DFT results

Q: What does r2SCAN ΔSCF on r2SCAN+rVV10 geometries give for an F atom (in F3Si; bonded to Si, and to Al of the surface) of reacted SiF4 (split into F3Si (on Al and N) and F (on Al)) on AlN(10-10) (clean surface) (surface coverage 1.08 nm⁻²) (remark: its lab check passed, but had no case like this; other products may be lower)?
A: The fluorine 1s ionisation energy referred to the adsorbate-free surface's vacuum level after calibration against a single measured line is 692.97 eV.

Task: estimate the r²SCAN result for N interstitial at the coincidence-site-lattice interface between RuAl(110) and Ta-terminated TaN(0001) with the WC structure (lowest-energy interstitial position, area per solute 1.51 nm², commensurate at 6:10 surface cells, twist angle of 24.7°, in-plane strains of 1.6% and -0.5% in TaN) (remark: not checked against measurements; an idealized interface, with no sites tried inside the TaN).
Answer: energy change on segregation from an interstitial site in bulk RuAl (negative if energetically favourable) -1.54 eV

Q: What does ωB97M-V//r2SCAN+rVV10 give for the reaction O-[C4H12NSi]* + Hf(OtBu)4 → O-Hf(OtBu)3* + [C4H12NSi]OtBu (Hf(OtBu)4 = tetrakis(tert-butoxo)hafnium) at a full inhibitor layer of bis(dimethylamino)dimethylsilane (bound by SiMe2(NMe2)2 + H* → SiC4H12N* + C2H7N; 1.7 per nm²) on amorphous HfO2 with 6.7 OH/nm² (simulation cell cross-section 1.19 nm²) (remark: not checked against measurements; one patch of a glass that a learned potential made)?
A: The ΔE_rxn (separated reactants → adsorbed products) is -0.57 eV.

Q: What does scalar-relativistic Hartree-Fock give for the isolated neutral Ru–I diatomic system (lowest electronic state found, relative to the separated-atom limit) (remark: not checked against measurements)?
A: The two-body interaction energy at 1.4 Å separation is 53.17 eV, the two-body interaction energy at 1.5 Å separation is 34.93 eV, the two-body interaction energy at 1.6 Å separation is 22.71 eV, the two-body interaction energy at 1.8 Å separation is 9.068 eV, the two-body interaction energy at 2 Å separation is 2.826 eV and the two-body interaction energy at 2.2 Å separation is -0.030 eV.

Q: What does PBEsol on HSE06 geometries give for the C–O complex (C_Si–O_i) in α-quartz SiO2 in P3221 (charge -1, spin 1/2, about C1 symmetry, nucleus: Si with 5 O at 1.64 to 1.84 Å, 1.64 Å from the atom with the most spin) (remark: this charge is never the stable one; the isotropic part lacks core polarization)?
A: The ²⁹Si isotropic hyperfine coupling constant is 44.1 MHz and the anisotropic part b of the silicon-29 hyperfine interaction (where A∥ = a + 2b) is -0.94 MHz.

Q: What does B2GP-PLYP-D3(BJ)//ωB97X-D3(BJ) give for the gas-phase dissociation IrCp(C2Me2) → Ir(C2Me2) + Cp (C2Me2: 2-butyne) (remark: not checked against measurements)?
A: The dissociation energy at 0 K is 5.07 eV.

Q: What does HISS give for an O vacancy near the interface of SiO2 on the polar faces of GaN (5.9 Å deep in a-SiO2 on N-face GaN (000-1), interface 2, 2 Si neighbours, Fermi level at the GaN valence-band maximum, chemical potential from the O2 molecule) (remark: one site in one model; not checked against measurements)?
A: The ΔE_f, charge state 0 is 6.08 eV.

Q: What does harmonic transition-state theory on r2SCAN+rVV10//rev-vdW-DF2 give for the reaction HCl* → Cl* + H* on Co(0001) (remark: the same calculation in rev-vdW-DF2 missed its lab check on barriers; the path may rise further; only an estimate, as no saddle converged)?
A: The log10(k_f/s⁻¹) at 200 °C is 10.3, the log10(k_f/s⁻¹) at 300 °C is 10.5, the log10(k_f/s⁻¹) at 400 °C is 10.6, the log₁₀(k_−1/s⁻¹), reverse step, per site with θ = 1 for each reacting adsorbate, T = 300 °C is -6.0 and the log₁₀ of the surface reaction probability per collision from the gas phase at 300 °C is -0.9.

Q: What does scalar-relativistic MP2 give for the isolated neutral Te–Ta diatomic system (head-on approach along the lowest potential curve found, at the stated c.m. energy) (remark: not checked against measurements; lacks spin-orbit coupling, which matters here)?
A: The classical turning point at 1 eV is 1.935 Å, the classical turning point at 3 eV is 1.877 Å, the classical turning point at 10 eV is 1.740 Å, the classical turning point at 30 eV is 1.536 Å and the classical turning point at 100 eV is 1.254 Å.

Q: What does rev-vdW-DF2//r2SCAN+rVV10 give for the reaction C4H10O3P* + H2 → BuPO3H2 + H* at a full inhibitor layer of butylphosphonic acid (bound by BuPO3H2 → PC4H10O3* + ½ H2; 5.7 per nm²) on bare Ru(0001) surface (simulation cell cross-section 1.57 nm²) (remark: r2SCAN+rVV10 missed its lab check on layers' densities and losses; includes a rearrangement of the surface)?
A: The activation energy E_a referenced to the adsorbed state is 0.94 eV.

Task: estimate the harmonic transition-state theory on optB88-vdW//rev-vdW-DF2 result for the surface reaction Ti(NH2)F3(ads) → Ti(HF)(NH)F2(ads) on TiN(100) with N/Ti termination (remark: the same calculation in rev-vdW-DF2 missed its lab check on barriers).
Answer: log10(k_f/s⁻¹) at 200 °C -15.0, log10(k_f/s⁻¹) at 300 °C -9.7, log10(k_f/s⁻¹) at 400 °C -6.1 and log10(k_rev/s⁻¹) at 300 °C 10.7

Task: estimate the r²SCAN result for a Ga atom (bonded to 4 O; 3.61 Å from the defect) at an O vacancy (charge 0; the missing O was bonded to 3 In; nearest metals In at 1.9 Å, In at 2.0 Å, In at 2.1 Å, Zn at 2.9 Å and Ga at 3.4 Å) in amorphous InGaZnO4 (cooled at 3 K/ps) (remark: such values missed their lab check; a learned potential made the glass).
Answer: ⁷¹Ga quadrupole coupling constant (C_Q) 12.2 MHz and quadrupole asymmetry parameter η 0.46